monoclinic HfSbSe4 (space group C2/m), sheet, N = 2 layers by HSE06+D3(BJ) => calculated energy gap 0.0 eV
orthorhombic SrBaSi (space group Pnma), (100)-oriented surface, 16.8 Å thick film by BLYP (remark: doubtful: the gap is so narrow that the bands may be crossed or inverted) => calculated energy gap 0.0 eV
monoclinic Ni2Se3S (space group C2/m), sheet, N = 2 layers by HSE06+D3(BJ) => calculated energy gap 0.0 eV
monoclinic AuRbSeS2 (space group C2/c), (100)-oriented surface, 12.1 Å thick film by rev-vdW-DF2 (remark: doubtful: the cells may differ in a second way, such as a distortion that only some of them made, so their differences needn't come from the stated change) => calculated energy gap 1.7 eV
NbW, (111) film, about 7 Å thick, with Ta for the outermost Nb by DFT-PBEsol => calculated energy gap 0.0 eV
VRuRhZn (space group F-43m), (110) surface, 4.2 Å film by HISS+SOC => calculated energy gap 0.0 eV
In4AlN3P2 (space group R3m), (11-20) surface, 3.7 Å film by HISS+SOC => calculated energy gap 2.9 eV
monoclinic Bi2ZnO4 (space group C2/m), (010)-oriented surface, 5.1 Å thick film by DFT-HSE06 => calculated energy gap 3.0 eV
Na2MgCl2Br2 (space group Cmmm) by DD-r2SCANH => calculated energy gap 7.7 eV
BaPb4Te5 (space group Immm) by DFT-PBEsol => calculated energy gap 1.1 eV
tetragonal AgNi2Zr2 (space group P4/mbm), (100)-oriented surface, 10.5 Å thick film by DFT-HSE06 => calculated energy gap 0.0 eV
hexagonal ditungsten trinitride by HSE12s => calculated energy gap 0.0 eV